## BaPdCuAl5 (space group Imm2, orthorhombic)
DFT (r2SCAN) results
states at the Fermi level per eV per atom of its element (Ba 5d): 0.35
states at the Fermi level per eV per atom of its element (Pd 4d): 0.15
states at the Fermi level per eV per atom of its element (Cu 3d): 0.072
states at the Fermi level per eV per atom of its element (Al 3p): 0.27

## KSbSeS (space group C2)
r2SCAN+rVV10 shifted to the HSE06 gap results
refractive index at 589 nm (along b): 2.49
refractive index at 589 nm (nearly perpendicular to the bc plane): 2.79
refractive index at 589 nm (at 8° from c): 3.35

## NdTiO3 (space group Pnma, orthorhombic)
r2SCAN+U results
shear modulus: 68.0 GPa
Young's modulus: 181 GPa
Poisson ratio: 0.33
density: 6.46 g/cm³
hydrostatic bulk modulus: 182 GPa
universal anisotropy index: 0.35

## AmCl3·6H2O (space group P2/c, monoclinic)
r2SCAN+rVV10 results
volume: 11.1 Å³ per atom

## Ni3Co3Te8 (space group R-3m)
DFT (r2SCAN) results
calculated band gap with spin-orbit coupling: 0.00 eV

## Ca3Y2Si3O12 (space group Ia-3d, cubic)
r2SCAN shifted to the HSE06 gap results
refractive index at long wavelengths: 1.74
electronic permittivity: 3.03
refractive index at 589 nm: 1.76
Abbe number: 63
onset of direct absorption at 1 per μm: 6.46 eV
calculated onset above band gap: 0.79 eV

## Cs2TlMoBr6 (space group Fm-3m)
r2SCAN+U+rVV10 shifted to the HSE06 gap results
refractive index at long wavelengths: 1.99
electronic permittivity: 3.95
refractive index at 589 nm: 2.10
Abbe number: 11
onset of direct absorption at 1 per μm: 3.38 eV
calculated onset above band gap: 0.02 eV

## ordered AuIn1.5Ga0.5 (space group P-4m2, tetragonal)
DFT (r2SCAN) results
states at the Fermi level per eV per atom of its element (Au 5d): 0.065
states at the Fermi level per eV per atom of its element (In 5s): 0.076
states at the Fermi level per eV per atom of its element (In 5p): 0.29
states at the Fermi level per eV per atom of its element (Ga 4s): 0.089
states at the Fermi level per eV per atom of its element (Ga 4p): 0.33

## Y4GaSn (space group C2/c, monoclinic)
DFT (r2SCAN) results
magnetisation: 0.13 T
spin polarisation at Fermi level: 52 %

## Er3Si3O10F (space group P2_1/c, monoclinic)
DFT (r2SCAN) results
formation energy: -3.60 eV per atom

## Tl2AgU2S6 (space group C2/m, monoclinic)
r2SCAN+rVV10 results
formation energy: -1.13 eV per atom

## orthorhombic YFeO3 (space group Pnma)
r2SCAN+U results
net magnetic moment: 0.00 μB per atom